Mg2CdTe2Se [Cmc2_1, No. 36] | GGA-PBEsol | mean electron effective mass: 0.15 m_e
Li2Te [P4/nmm] | SG4 | formation energy: -0.9 eV/atom; vs experimental value: Li2Te (Fm-3m): formation enthalpy = -85 kcal/mol (298 K)
NiBiSe [Pmn21] | LDA | density of states within about 0.4 eV of the Fermi level: 0.539 states/eV per atom
Si4GeSn3 [P2, No. 3] | GGA-PBEsol | bulk modulus: 65 GPa
Fe-Cd-Ag compound FeCd2Ag [P4/mmm, No. 123], +2% isotropic strain within the (001) plane | HSE12s | calculated band gap: 0.0 eV
Ge5Si3 [R3m, No. 160], ε = +2.4% along [11-20], all other strain components zero | HSE | calculated smallest direct gap: 1.044 eV | energy relative to the unstrained cell: 6.485 meV/atom | uniaxial stress, positive in tension: 3.892 GPa
hafnium platinum germanide HfPt2Ge3 [Pm, No. 6] | PET-OMat-S (machine-learned potential) (remark: doubtful: it relaxed to a cell whose proportions differ from the given one's by over 8%) | formation energy: -0.4 eV/atom
Mo-Al-Cu compound MoAl2Cu [Pmmm, No. 47], in the unit cell of MoPt2Cu | r2SCAN+SOC | density of states within about 0.2 eV of the Fermi level: 0.568 states/eV per atom | mean Fermi velocity: 4.744 10⁵ m/s
Ag-Cu compound AgCu5 [P4/mmm, No. 123], -1.5% [110] uniaxial strain | HSE | lowest optical phonon at the zone centre (negative if imaginary): 69.01 cm⁻¹
potassium silver zinc sulfide KAgZnS2 [P2/c, No. 13] | HSE | calculated smallest direct gap: 2.689 eV
BaHOCl [P6_3mc, No. 186] | GGA-PBEsol (remark: without LO-TO splitting) | highest zone-center phonon frequency: 3640 cm-1
Ag2GeSTe2 [P3m1, No. 156] | MGGAC | density of states within about 0.2 eV of the Fermi level: 0.612 states/eV per atom
Pd-Co compound PdCo8 [I4/mmm, No. 139], +3% isotropic strain within the (001) plane | OFR2 | density of states within about 0.2 eV of the Fermi level: 1.079 states/eV per atom | spin polarisation near the Fermi level: -74.51 % | largest spin moment on one atom: 1.804 μB
Ca2AsPS6 [R3, No. 146] | rVV10 | calculated smallest direct gap: 2.183 eV
CdGeTeO6 [P312, No. 149] | HSE | lattice constant a: 5.038 Å | lattice constant c: 4.910 Å | density: 6.286 g/cm³ | mean distance to the nearest neighbour: 1.947 Å
Th2SiGeSe2 [Immm] | TPSS (remark: doubtful: it includes the strain energy of another functional's geometry) | energy of mixing from ThSiSe and ThGeSe in the I4/mmm structure: 2.948 meV/atom
Ta-V-Ni compound Ta2V3Ni [R-3m, No. 166] | LDA | density of states within about 0.2 eV of the Fermi level: 1.156 states/eV per atom
SiC3N4 [Pm, No. 6] | GGA-PBEsol | static dielectric constant: 8
Li2InGaTe4 [I-42m] | HSE | calculated band gap: 1.6 eV
MgLa2FeO6 [R-3] | GGA-PBEsol | volume: 11 Å³/atom
Bi2O2Se [I4/mmm, No. 139], +0.5% [001] uniaxial strain | AM05 | calculated smallest direct gap: 1.474 eV
GaAlNP [P3m1, No. 156] | LDA | volume: 15 Å³/atom
In2B6N5P3 [P3m1] | r²SCAN | volume: 10 Å³/atom
Zr-Ag-Al compound Zr4AgAl3 [I4/mmm, No. 139] | PET-OMat-S (machine-learned potential) | lowest optical phonon at the zone centre (negative if imaginary): 93.98 cm⁻¹
iron silicide FeSi2 [I4/mcm, No. 140] | GGA-PBEsol (remark: not the ground state) | density of states within about 0.2 eV of the Fermi level: 0.483 states/eV per atom | spin polarisation near the Fermi level: -33.66 % | largest spin moment on one atom: 0.944 μB
Sr2ZnCd3Sn2Si2 [C2, No. 5] | SG4 | formation energy: -0.3 eV/atom
copper mercury gallium selenide CuHg2GaSe4 [I-4, No. 82], applied [110]–[001] shear of +0.75% | r²SCAN | mean distance to the nearest neighbour: 2.478 Å | shortest distance from Ga to its first shell of neighbours: 2.432 Å | longest distance from Ga to its first shell of neighbours: 2.436 Å
cobalt gallium germanide Co2Ga2Ge [P-3m1, No. 164] | GGA-PBEsol | phonon-limited resistivity at 300 K: 12 μΩ cm
Hf-Nb-Zn compound Hf2Nb2Zn [I4/mmm, No. 139] | BEEF-vdW | volume: 19 Å³/atom
Hf2SnS4Se2 [P-3m1, No. 164], applied [0001]–[1-100] shear of +3.6% | DD-r2SCANH | calculated smallest direct gap: 2.005 eV
CaGe3S4 [Pm], +1.2% biaxial strain in the (010) plane | rVV10 (remark: without LO-TO splitting) | highest zone-center phonon frequency: 261 cm-1
Ca3SrTaNbO9 [P3m1] | N12 (remark: doubtful: it includes the strain energy of another functional's geometry) | formation energy: -2.8 eV/atom